With LDA on r2SCAN+rVV10 geometries, we obtain for a Pca2_1 ZrO2 (111) slab in vacuum (8 cation layers) (polar along c, each face carrying 4 H2O per 46 Å² cell, with 1 H⁺ fewer on the positive face and 1 more on the negative face) (remark: not checked against measurements; some molecules are loosely bound and turn easily; sensitive to the arrangement of H) a ΔE_vac (P+ surface minus P− surface) of 0.92 eV. Calculations on the 12 O atoms (those within 4 Å of the defect) at interstitial H (charge -1; as H on metal; nearest metals Zn at 1.8 Å, In at 1.9 Å, Ga at 2.9 Å, Zn at 3.1 Å and In at 3.1 Å) in amorphous In-Ga-Zn oxide (In:Ga:Zn = 3:2:1) with r2SCAN (remark: not checked against measurements; a learned potential made the glass; usually not the lowest form at this charge; without the cell's charged background, about 0.2 eV higher per unit of positive charge) yield an initial-state contribution to the mean oxygen 1s binding-energy shift from the same atoms in the absence of the defect of -0.15 eV. Calculations on the reaction SiH2Cl2(g) → SiHCl2* + H* (dissociative adsorption) at the two atoms of one dimer (bare Si and bare Si) on otherwise H-covered Si(001)-2×1 (2.36 nm² cell) with transition-state theory on HSE06-D3(BJ)//r2SCAN+rVV10 with a CCSD(T) cluster correction (remark: r2SCAN+rVV10 missed its lab check on barriers) yield a log10 of the gas-surface reaction rate in s⁻¹ per free site at a reactant gas pressure of 1 Torr and 400 °C of 1.5, a log10 of the gas-surface reaction rate in s⁻¹ per free site at a reactant gas pressure of 1 Torr and 600 °C of 1.5, a log10 of the gas-surface reaction rate in s⁻¹ per free site at a reactant gas pressure of 1 Torr and 800 °C of 1.5, a log10 of the gas-surface reaction rate in s⁻¹ per free site at a reactant gas pressure of 1 Torr and 1000 °C of 1.6, a log10 of the rate coefficient in s⁻¹ for crossing the barrier out of the adsorbed state at 400 °C of 10.6 and a log10 of the rate coefficient in s⁻¹ for crossing the barrier out of the adsorbed state at 600 °C of 11.0. With r2SCAN-D4//ωB97X-D3(BJ), we obtain for the gas-phase dissociative electron attachment e⁻ + SnMe2Br → SnMeBr + CH3⁻ (remark: not checked against measurements) a reaction threshold energy from thermochemistry at 0 K of 1.45 eV. Calculations on the Se_O defect in low quartz (silicon(IV) oxide) (total magnetization (μB): 2 for q = +2, 1 for q = +1, metastable minimum for q = +1) with DD-r2SCAN (remark: the spin is unsure) yield a ΔQ (+2/+1) of 3.03 amu^½ Å and a peak atomic displacement for the +2/+1 charge-state pair of 0.26 angstrom. With HSE06, we obtain for the H interstitial near the interfaces of a HfO2/SiO2/Si(110) gate stack (2.7 Å into the amorphous SiO2 from interface 3, the second interface of SiO2 with HfO2, bonded to 1 O at charge +1, bonded to 2 Hf at charge -1) (remark: one site in one model; its depth differs with its charge; this method missed its lab check) a thermodynamic transition level ε(+1/-1) relative to the Si valence band maximum of 0.97 eV, a (+1/-1) charge transition level below the CBM of Si of 0.16 eV, a thermodynamic charge-state transition energy (+1/-1) measured from the valence band top of amorphous HfO2 of 3.56 eV, an Ec − E(+1/-1), amorphous HfO2 of 2.00 eV, a thermodynamic charge-state transition energy (+1/-1) measured from the valence band top of amorphous SiO2 of 4.39 eV and an Ec − E(+1/-1), amorphous SiO2 of 3.09 eV. Calculations on a surface As atom (bonded to H and 3 Ga; 1.6 Å below the surface's top heavy atom; one of 6 alike) of (OH + H)/GaAs(110) (one Ga-OH bond per top Ga, one As-H bond per top As) with r2SCAN ΔSCF on r2SCAN+rVV10 geometries (remark: its lab check passed, but had no case like this; the surface is metastable, as it has a lower form; its calibration, in a metal, may not carry over) yield a binding energy Eb of the arsenic 3d5/2 level with respect to the vacuum level on a scale anchored to one measured peak of 46.33 eV. Calculations on a-InGaZnO (In:Ga:Zn = 4:2:3) with one O atom replaced by F (O site originally coordinated by two Ga (1.89, 1.92 Å) and two In (2.29, 2.30 Å), Fermi level at the CBM, relative to ½F2 and ½O2) with HISS (remark: a learned potential made the glass; not checked against measurements; one site in one model) yield an E^f (q = +1) of -0.52 eV and an E^f (q = -1) of 1.14 eV. Calculations on the aqueous cleavage of the Si-Si bond of Si(OH)-Si under the dimer of a nine-atom cage cut from Si(100) and capped with H (a cluster model of silicon) by F⁻ (associative attack at 1 molar etchant, with 3 more water molecules included explicitly) with r2SCAN-D4/SMD//B3LYP-D4 (remark: this method missed its lab check) yield an effective activation Gibbs energy at 25 °C (maximum rise above the lowest preceding minimum, reactants included) of 52.8 kJ mol⁻¹ and a per-bond log10 TST rate (rate in s⁻¹) for 1 M etchant at T = 25 °C of 3.5. Calculations on gaseous SnCl(NMe2) (name: chloro(dimethylamido)tin) with ωB97M-V//ωB97X-D3(BJ) yield an energy change of the anion on relaxation from the neutral geometry of -0.29 eV. Calculations on interstitial Mg in zinc-blende GeSi (F-43m) (in the growth that favours it most, with chemical potentials relative to the elements of -0.53 eV for Mg) with r2SCAN with HSE06 band edges (remark: a lower state may be missing; not checked against measurements) yield an E_form at the VBM (q = +2) of 1.54 eV and a defect formation energy at mid-gap of 2.64 eV. Calculations on a free pair of neutral phosphorus and chlorine atoms (head-on impact, CM-frame energies, lowest electronic state obtained) with scalar-relativistic MP2 (remark: not checked against measurements) yield a r_min(E = 1 eV) of 1.560 angstrom, a r_min(E = 3 eV) of 1.499 angstrom, a r_min(E = 10 eV) of 1.365 angstrom, a r_min(E = 30 eV) of 1.183 angstrom, a r_min(E = 100 eV) of 0.925 angstrom and a r_min(E = 300 eV) of 0.651 angstrom. With r2SCAN, we obtain for an O atom (bonded to 1 In and 2 Ga; 3.32 Å from the defect) at an O vacancy (charge +2; the missing O was bonded to 2 In and 1 Zn; nearest metals In at 1.9 Å, In at 2.3 Å, Zn at 2.4 Å, Ga at 3.4 Å and Ga at 3.5 Å) in amorphous InGaZnO4 (remark: not checked against measurements; a learned potential made the glass; includes a lasting rearrangement of the glass; without the cell's charged background, about 0.2 eV higher per unit of positive charge; with the core hole its sign may differ) an initial-state chemical shift of the O 1s binding energy from its mean in the defect-free film of 0.03 eV and an initial-state chemical shift of the O 1s XPS binding energy from the same atom's defect-free value of -0.10 eV. Calculations on an O atom (neighbours Ga at 1.91 Å (which has 4 O), In at 2.12 Å (5 O), In at 2.19 Å (5 O); H at 2.20 Å; 2.2 Å from the defect) at interstitial H (charge 0; as H on metal; nearest metals Zn at 1.7 Å, In at 2.2 Å, In at 2.8 Å, In at 3.0 Å and Ga at 3.2 Å) in amorphous In-Ga-Zn oxide (In:Ga:Zn = 10:1:1) with HSE06 on r2SCAN geometries (remark: a learned potential made the glass; the structure isn't a minimum in HSE06; this form is never the stable one in HSE06) yield an integrated s spin density within the atom's PAW sphere of 0.007 electrons and a p-orbital spin population in the atom's PAW sphere of 0.132 electrons. Calculations on a B1-SrO/B1-BaO (110) superlattice (1/1 cation-plane stacking, zero stress, P4mm symmetry) with r2SCAN+rVV10 (remark: not checked against measurements) yield a fractional contribution of oxygen to the valence band edge of 0.86, a fractional contribution of barium to the valence band edge of 0.14, a Sr character of the CBM of 0.60 and a Ba character of the CBM of 0.38. Calculations on the elementary step MoO2I2* + * → MoOI2* + O* on Mo3Si(110) with Si termination with r2SCAN+rVV10//rev-vdW-DF2 (remark: this method puts whole depositions too far uphill) yield a reaction energy E_rxn, non-interacting separate adsorbates of 0.11 eV. Calculations on the Ti_Al defect in zinc-blende aluminum monophosphide with r2SCAN with HSE06 band edges (remark: less sure for a partly filled d or f shell; this method missed its lab check) yield an ε(+1/0) − Ev of 1.32 eV and an Ec − ε(+1/0) of 0.96 eV. With PBEsol, we obtain for polar Pca2₁ ZrO2 containing Al on 18.8% of cation sites together with compensating O-site vacancies on 4.69% of O sites (stress-free, one Zr26Al6O61 SQS, monodomain, 1 = long axis, 3 = polarization direction with fluorite as the nonpolar reference) (remark: not checked against measurements; the polar phase is strongly distorted) a C44 of 57 GPa, a C55 of 49 GPa and a C66 of 77 GPa. With a mean-field microkinetic model on rev-vdW-DF2 (worse than guessing on published processes), we obtain for thermal ALD of Ru on Ru(0001) from RuCl4, then SiH4 (doses: 10 Pa for 2 s then 100 Pa for 10 s, with 5 s purges) (remark: this model missed its lab check; some by-products' volatility is assumed; by-products leave only because the model's crowding weakens their binding; unlimited, CVD-like growth from an endless supply of gas; the outcome rests on a by-product's vapour pressure, which is very unsure) a net GPC (Ru, 400 °C) of 46 atoms/nm². With r2SCAN ΔSCF on r2SCAN+rVV10 geometries, we obtain for a Si atom (in C4H11NSi; bonded to 2 H and N, and to N of the surface) of the adsorbed product of the step N-SiH2(NEt2)* + H → N-SiH2(NEtCHMe)* + H2 (earlier: SiH2(NEt2)2 binds at N-H and loses NEt2 as HNEt2) on β-Si3N4(0001) with 6.0 NH2 and 6.0 NH per nm² (coverage 0.67 per nm²) (remark: not checked against measurements; the product may have lower forms) a core-level Si 2p3/2 binding-energy shift (relative to Si bonded to 2 H and 2 N in gaseous SiH2(NEt2)2) of -0.98 eV, an initial-state part of the Si 2p3/2 shift (relative to Si bonded to 2 H and 2 N in gaseous SiH2(NEt2)2) of -0.05 eV and a final-state (screening) part of the Si 2p3/2 shift (relative to Si bonded to 2 H and 2 N in gaseous SiH2(NEt2)2) of -0.93 eV. Calculations on a Si dangling bond (backed by three N) near the interface of SiO2 on Si3N4 (2.0 Å into the amorphous Si3N4 from interface 1, total charge 0, reaction: Si-H → bare Si + H on a nearby anion) with HISS (remark: one path at one site in one model; the products have a lower arrangement; not checked against measurements) yield an Ea,rev of 1.61 eV and a reaction energy of 2.03 eV. Calculations on Heusler Ni2NbGa (Fm-3m) (relaxed using the r2SCAN functional) with LAK + Boltzmann transport with a constant mean free path (remark: not checked against measurements; the lattice has imaginary phonons at 295 K in one or more functionals) yield a transverse ordinary magnetoresistance Δρ/ρ0 (three-axis mean, B × mean free path = 100 T·nm) of 0.57 %, a transverse ordinary magnetoresistance Δρ/ρ0 (three-axis mean, B × mean free path = 1000 T·nm) of 34 %, an orbital Δρ∥/ρ0 averaged over three axes at Bℓ = 100 T·nm of 0.19 % and an orbital Δρ∥/ρ0 averaged over three axes at Bℓ = 1000 T·nm of 3.7 %. With r2SCAN+rVV10, we obtain for an adatom of P on free-standing monolayer 2H-MoSe2 (remark: the same atoms are lower as another defect; not checked against measurements) a formation energy when neutral (from black P) of 3.02 eV. With r2SCAN+rVV10, we obtain for a 6-atom Sn cluster on monolayer MoS2 (lowest flat-lying form) a minimum Sn–Sn distance within the cluster of 2.83 angstrom, a minimum distance to surface S atoms of 3.08 angstrom, a cluster net charge from Bader analysis of 0.67 e, a net spin magnetisation of the cluster by Hirshfeld partitioning of 1.2 Bohr magnetons and an E_adh (vs. isolated cluster at its as-adsorbed geometry, positive if bound) of 1.31 eV.